DFT results

ThRhGe3 (I4mm) / r²SCAN / enthalpy of formation: -0.69 eV atom⁻¹
thallium copper hafnium sulfide (TlCuHfS₃) (Cmcm) / r2SCAN+rVV10 / enthalpy of formation: -1.17 eV atom⁻¹
Sr-Cd-Bi compound SrCd₆Bi (P4/mmm) / PBE / enthalpy of formation: -0.17 eV atom⁻¹
BeICl (C2/c) / r2SCAN+rVV10 / enthalpy of formation: -1.16 eV atom⁻¹
LaCuGeH (P3̄m1) / r²SCAN / enthalpy of formation: -0.64 eV atom⁻¹
cadmium(I) hydride (Fm3̄m) / r²SCAN / enthalpy of formation: 0.62 eV atom⁻¹
scandium bismuth antimonide (Sc₂BiSb) (P4/mmm) / r2SCAN+rVV10 / enthalpy of formation: -0.99 eV atom⁻¹
Ti4InC3 (R-3m) / r²SCAN / enthalpy of formation: -0.90 eV atom⁻¹
CdI2-type silicon(IV) sulfide / r2SCAN+rVV10 / enthalpy of formation: -0.66 eV atom⁻¹; vs experimental value: SiS2 (Ibam): formation enthalpy = -250.6 kJ/mol (298 K)
germanium(II) sulfide (Imm2) / r2SCAN+D4 / enthalpy of formation: -0.24 eV atom⁻¹; vs experimental value: GeS (Pnma): formation enthalpy = -17 kcal/mol (298 K)
calcium gallium silicide (CaGaSi) (P6̄m2) / r2SCAN+rVV10 / enthalpy of formation: -0.54 eV atom⁻¹
K₄TiOS₃ (R3m) / HSE06 / enthalpy of formation: -1.57 eV atom⁻¹
CsTa(PO₄)₂ (C2/m) / r²SCAN / enthalpy of formation: -2.69 eV atom⁻¹
SrPdGe2 (Cmcm) / r²SCAN / enthalpy of formation: -0.67 eV atom⁻¹
Na2Au2Sn (R-3m) / PBEsol / enthalpy of formation: -0.24 eV atom⁻¹
Y-Re-Os compound Y₂ReOs₃ (P6₃/mmc) / r²SCAN / enthalpy of formation: -0.31 eV atom⁻¹